Calculated properties

Compound	Symmetry	System	Theory	Remark	Computed E_gap [eV]
monoclinic InLaCa2Se4	#10	-	LDA	-	0.0
tetragonal InNiCu2	#129	-	PBEsol	-	0.0
(010)-oriented monoclinic In2Rb2As2O surface	#12	10.7 Å slab	HSEsol	-	1.3
Co2AgCu	R3m	-	r²SCAN	-	0.0
Pt2CoPdNi4Si4	I4mm	-	vdW-DF-C09	-	0.0
InGa4P5	R3m	(11-20) surface, 7.8 Å film	HSE06	-	2.0
(110)-oriented monoclinic Sc8C2O surface	#12	16.8 Å slab	HSEsol	-	0.0
(100)-oriented orthorhombic Ca2MgSbBi surface	#36	9.4 Å slab	r²SCAN	-	0.7
monoclinic MoCaBa2O6	#12	-	HSE12s+SOC	-	3.7
ZrTiC2	R-3m	(11-20) surface, 8.0 Å film	r²SCAN+rVV10	-	0.0
Sr2CdPAs	Cmc21	(110) surface, 12.6 Å film	HSE06	-	1.1
WRh3	Pmmn	(100) surface, 4.3 Å film	HLE17	-	0.0
MgIn3Sn2	Cmmm	-	HSE06	-	0.0
monoclinic PtGeSb	#14	-	r²SCAN	-	0.0
(001)-oriented orthorhombic GaNiYb surface	#62	11.0 Å slab	SOGGA	4f levels left out	0.0
monoclinic Bi2NiF8	#12	-	HSE06	not the ground state	5.3
monoclinic InSb2Te2Se2	#10	-	LDA	-	0.0
(010)-oriented orthorhombic ordered Mg0.4Cd0.6S surface	#44	10.2 Å slab	HSE06	-	2.9
tetragonal RuTa	#123	-	optPBE-vdW	-	0.0
Ca4ZrPd5	P4/mmm	(101) surface, 10.1 Å film	r²SCAN	-	0.0
monoclinic Ga5NPAs3	#8	-	WC	-	0.0
(001)-oriented monoclinic TiK2Br4I2 surface	#12	12.5 Å slab	HSE12	-	2.8
Zr2BiO2	I4/mmm	-	HSE06	-	0.0
monoclinic NbTa3Ga4O16	#5	-	HSE06	-	5.0
(101)-oriented tetragonal Al3Cu2Rh surface	#123	11.4 Å slab	rev-vdW-DF2	-	0.0
monoclinic ordered CdI0.25Br1.75	#6	-	HSE06+D3	-	3.3
orthorhombic Ni2Cu2RhTa	#44	-	HSE06	-	0.0
Mo2CoNiSi2	R3m	(11-20) surface, 5.8 Å film	r²SCAN	-	0.0
BaCa3Ge2	Pmc21	(110) surface, 4.3 Å film	HSE12+SOC	-	0.2
(0001)-oriented hexagonal Au3V surface	#194	9.2 Å slab	LDA	not the ground state	0.0
(100)-oriented tetragonal SnCs2Cl2At2 surface	#139	8.3 Å slab	HSE06	-	2.5
Ir4Sb4Se3S	R3	-	HSE06	-	2.0